Simulation summary

| Crystal | Symmetry | Case | Functional | Largest displacement of a host atom [Å] |
|---|---|---|---|---|
| NiLa2Ba2Te2O12 | R-3, #148 | neutral native nickel interstitial (Ni_i), 38-atom cell | r²SCAN | 0.335 |
| half-Heusler HfRhAs | F-43m | neutral Rh interstitial, 24-atom cell | r²SCAN | 0.075 |
| SnNb5Ge2 | Fmmm, #69 | neutral native tin interstitial (Sn_i), 32-atom cell | r²SCAN | 1.440 |
| lanthanum indate | P21/m, #11 | neutral oxygen vacancy (V_O) (site 3 of 3), 30-atom cell | r²SCAN | 0.645 |
| aluminum vanadate | Pnc2, #30 | neutral oxygen vacancy (Vac_O) (next to 1 Al and 1 V), 24-atom cell | HSE06 | 0.328 |
| Ca5Si2Bi | Fmmm, #69 | neutral silicon vacancy (V_Si), 32-atom cell | r²SCAN | 0.160 |
| SnAuMg4 | R-3m, #166 | neutral interstitial oxygen atom (O_i), 24-atom cell | r²SCAN | 0.582 |
| VBaAsO6 | P312, #149 | neutral native arsenic interstitial (As_i), 27-atom cell | r²SCAN | 0.412 |